First-principles data

| compound | case | functional | remark | result |
|---|---|---|---|---|
| In-Ga-Zn oxide (amorphous, 10:1:1 metal atomic ratio) | In atom (bonded to 6 O; to 5 O without the defect; 2.56 Å from the defect) at interstitial H (charge -1; as a hydroxyl; nearest metals In at 2.6 Å, Ga at 2.7 Å, In at 2.7 Å, In at 2.7 Å and In at 2.8 Å) | HSE06 on r2SCAN geometries | such values missed their lab check, which had only other elements; a learned potential made the glass; it may ionize in a larger cell; metals trap two of the electrons, and in HSE06 such forms are almost never as stable as charge +1 | quadrupole coupling C_Q of ¹¹⁵In -179 MHz |
| a-In-Ga-O (cation ratio In:Ga = 3:1) | In atom (with a share of the trapped electrons; neighbours O at 2.12, 2.12, 2.20 and 2.30 Å; nearest metal In at 2.84 Å; 4.92 Å from the defect) at interstitial H (charge -1; as a hydroxyl; nearest metals In at 2.6 Å, In at 2.7 Å, In at 2.8 Å, In at 2.9 Å and In at 3.1 Å) | r²SCAN | such values missed their lab check, which had only other elements; a learned potential made the glass; it may ionize in a larger cell; metals trap two of the electrons, and in HSE06 such forms are almost never as stable as charge +1 | quadrupole coupling C_Q of ¹¹⁵In -189 MHz; field-gradient asymmetry η 0.16 |
| In-Ga-Zn oxide (amorphous, 5:1:3 metal atomic ratio) | In atom (bonded to 5 O at 2.09 to 2.18 Å), quenched structure 1, no defects | r²SCAN | such values missed their lab check, which had only other elements; a learned potential made the glass | quadrupole coupling C_Q of ¹¹⁵In 289 MHz; field-gradient asymmetry η 0.36 |
| amorphous InGaZnO4 (cooled at 270 K/ps) | In atom (bonded to 5 O and 1 H; to 6 O without the defect; 1.93 Å from the defect) at an O vacancy holding two H (charge +2; as one H on metal and a hydroxyl; the missing O was bonded to 2 In and 2 Ga; nearest metals Ga at 1.8 Å, In at 2.0 Å, Ga at 2.4 Å, In at 2.6 Å and In at 3.7 Å) | r²SCAN | such values missed their lab check, which had only other elements; a learned potential made the glass | quadrupole coupling C_Q of ¹¹⁵In -139 MHz; field-gradient asymmetry η 0.73 |